Calculated properties

| crystal | space group | system | functional | remark | result |
|---|---|---|---|---|---|
| Sn3Ge2Si3 | Pmm2 | neutral Sn-on-Ge antisite (site 1 of 2), 32-atom cell | DFT-PBEsol | - | calculated gap between the highest occupied and lowest unoccupied levels 0.000 eV |
| V3Mo | Fm-3m, no. 225 | Ti_Mo defect, 1 in 8 | PET-OMAD-S (machine-learned potential) | - | substitution energy E_sub 0.5 eV |
| Ga5Al3P5As3 | P1, no. 1 | v_Ga^0 defect (site 3 of 5), 32-atom cell, from the pure elements | MS-PBEl | doubtful: it includes the strain energy of another functional's geometry | E_form 2.5 eV |
| SnSi3CGe3 | Pm, no. 6 | - | r2SCAN+SOC | - | density of states N(E) averaged over approximately E_F ± 0.4 eV 0.062 states/eV per atom |
| WMo3Se4Te4 | Cm, no. 8 | atomically thin sheet, 1 layer | rVV10 | - | formation enthalpy -0.2 eV per atom |
| BaYZn2Ge2 | P6_3/mmc, no. 194 | H_i^0 defect, 36-atom cell, from the pure elements | DFT-HSE06 | doubtful: it includes the strain energy of another functional's geometry | E_form -0.8 eV |
| Y4ScAs5 | I4/m, no. 87 | Hf_Sc defect, 1 in 4 | optB86b-vdW | - | density of states N(E) averaged over approximately E_F ± 0.4 eV 0.139 states/eV per atom |
| Mo3S5Te | Cm, no. 8 | atomically thin sheet, 2 layers | r2SCAN+SOC | doubtful | E_vac − E_CBM 3.7 eV |
| CaMgLaAg | P4mm, no. 99 | - | HISS+SOC | - | density of states N(E) averaged over approximately E_F ± 0.2 eV 0.640 states/eV per atom; mean Fermi velocity ⟨v_F⟩ 4.223 10⁵ m/s |
| TiSn2 | Fddd, no. 70 | v_Sn^0 defect (4-fold site), 36-atom cell | DFT-r2SCAN | - | density of states N(E) averaged over approximately E_F ± 0.4 eV 0.698 states/eV per atom |
| YRuP | P-62m | neutral Ru vacancy, 27-atom cell, from the pure elements | DFT-PBEsol | - | E_form 1.1 eV |
| Pt8Sn (110) | I4/mmm, no. 139 | 11.8 Å film | DFT-HSE06 | doubtful: it includes the strain energy of another functional's geometry | E_surf 2.0 J m⁻² |
| ordered Hg0.5Zn0.5Se | I-42d, no. 122 | - | DFT-r2SCAN | - | a-axis lattice constant 5.947 Å; cell parameter along the c axis 11.69 Å |
| KLi2AsBr6 | R-3 | (10-10) surface, 7.7 Å film | DFT-PBEsol | - | E_surf 0.2 J m⁻² |
| SmScSi (001) | I4/mmm, no. 139 | 7.8 Å film | DFT-r2SCAN | - | density of states N(E) averaged over approximately E_F ± 0.2 eV 2.131 states/eV per atom; DOS spin polarization near E_F 88.50 %; maximum spin magnetic moment on a single atom 5.417 Bohr magnetons |
| PdAsS (001) | P2_13, no. 198 | 11.8 Å film | v2-sregTM | doubtful: the gap is so narrow that the bands may be crossed or inverted | calculated lowest direct band-gap energy E_dir 0.240 eV |